## interstitial fluorine at the commensurate interface between Ru(0001) and silicon-terminated CoSi2(111), energetically most stable site, one solute per 0.86 nm², matched 7:13 in surface cells, 5.2° rotated, Ru at 2% and 2% strain
r²SCAN results
remark: an idealized interface, with no sites tried inside the Ru
site volume of the F solute from Voronoi tessellation: 16.1 Å³